DFT (r2SCAN) predicts that an In atom (neighbours O at 2.04, 2.06, 2.10, 2.18 and 2.30 Å; nearest metal Ga at 3.25 Å; 5.19 Å from the defect) at an O vacancy (charge +1; the missing O was bonded to 1 In and 2 Ga; nearest metals Ga at 1.5 Å, Ga at 2.0 Å, In at 2.5 Å, Ga at 3.3 Å and Ga at 3.6 Å) in a-InGaO (In:Ga = 1:5) (remark: not checked against measurements; a learned potential made the glass; this method's Ga and In couplings were 30 to 70% too small in two measured radicals; the isotropic part lacks core polarization; this form is never the stable one in HSE06) has a ¹¹⁵In isotropic hyperfine coupling constant of 154 MHz, a ¹¹⁵In hyperfine interaction along the principal axis of weakest coupling of 151 MHz, an intermediate-magnitude principal value of the ¹¹⁵In hyperfine tensor of 151 MHz and a ¹¹⁵In A-tensor principal value (largest by absolute value) of 160 MHz.
LAK on r²SCAN geometries gives an In atom (neighbours O at 2.08, 2.14, 2.16, 2.18 and 2.25 Å; nearest metal In at 3.27 Å; 4.51 Å from the defect) at an O vacancy (charge +1; the missing O was bonded to 2 In and 1 Ga; nearest metals In at 1.9 Å, In at 2.1 Å, Ga at 2.3 Å, In at 3.3 Å and In at 3.7 Å) in amorphous In-Ga-Zn oxide (In:Ga:Zn = 3:1:2) (remark: not checked against measurements; a learned potential made the glass; it may ionize in a larger cell; the isotropic part lacks core polarization; this form is never the stable one in HSE06) a ¹¹⁵In isotropic hyperfine coupling constant of 113 MHz, a ¹¹⁵In hyperfine interaction along the principal axis of weakest coupling of 110 MHz, an intermediate-magnitude principal value of the ¹¹⁵In hyperfine tensor of 111 MHz and a ¹¹⁵In A-tensor principal value (largest by absolute value) of 119 MHz.
DFT (r2SCAN) gives an In atom (neighbours O at 2.03, 2.09, 2.10, 2.19 and 2.29 Å; nearest metal Zn at 3.12 Å; 4.39 Å from the defect) at an O vacancy (charge +1; the missing O was bonded to 3 Ga; nearest metals Ga at 1.8 Å, Ga at 2.4 Å, Ga at 2.8 Å, Ga at 2.9 Å and Ga at 3.1 Å) in amorphous oxide with a metal composition of In:Ga:Zn = 1:4:1 (remark: not checked against measurements; a learned potential made the glass; this method's Ga and In couplings were 30 to 70% too small in two measured radicals; the isotropic part lacks core polarization; this form is never the stable one in HSE06) a ¹¹⁵In isotropic hyperfine coupling constant of 66.0 MHz, a ¹¹⁵In hyperfine interaction along the principal axis of weakest coupling of 62.8 MHz, an intermediate-magnitude principal value of the ¹¹⁵In hyperfine tensor of 63.5 MHz and a ¹¹⁵In A-tensor principal value (largest by absolute value) of 71.6 MHz.
DFT (r2SCAN) gives an In atom (neighbours O at 2.13, 2.13, 2.15, 2.17 and 2.18 Å; nearest metal Zn at 2.97 Å; 5.35 Å from the defect) at an O vacancy (charge +1; the missing O was bonded to 4 Zn; nearest metals Zn at 1.9 Å, Zn at 1.9 Å, Zn at 2.0 Å, Zn at 2.1 Å and Zn at 3.5 Å) in a-InZnO (In:Zn = 1:5) (remark: not checked against measurements; a learned potential made the glass; it may ionize in a larger cell; this method's Ga and In couplings were 30 to 70% too small in two measured radicals; the isotropic part lacks core polarization; this form is never the stable one in HSE06) a ¹¹⁵In isotropic hyperfine coupling constant of 54.3 MHz, a ¹¹⁵In hyperfine interaction along the principal axis of weakest coupling of 53.5 MHz, an intermediate-magnitude principal value of the ¹¹⁵In hyperfine tensor of 53.6 MHz and a ¹¹⁵In A-tensor principal value (largest by absolute value) of 55.8 MHz.